Calculated properties

Q: What does r2SCAN meta-GGA give for Se on the Br site (Se_Br) in BrCs2I5Ta (I4mm) (1 of 4 replaced)?
A: The density of electronic states g(E) within roughly 0.4 eV on either side of the Fermi level is 0.653 states/eV per atom.

Task: estimate the DFT (PBEsol) result for a neutral native Pt interstitial (Pt_i) in AsGa3Pt4Sr2 (C222) (calculated in a cell of 30 atoms).
Answer: density of electronic states g(E) within roughly 0.4 eV on either side of the Fermi level 0.401 states/eV per atom

Q: What does r2SCAN meta-GGA give for a neutral Ga-on-Cu antisite (Ga_Cu) in Cu2GaLa2 (C2/m) (calculated in a cell of 35 atoms)?
A: The density of electronic states g(E) within roughly 0.4 eV on either side of the Fermi level is 0.783 states/eV per atom.

Task: estimate the HSEsol result for Fe on the Rh site (Fe_Rh) in AlPdRhZn (P4mm) (1 of 8 replaced).
Answer: density of electronic states g(E) within roughly 0.4 eV on either side of the Fermi level 0.182 states/eV per atom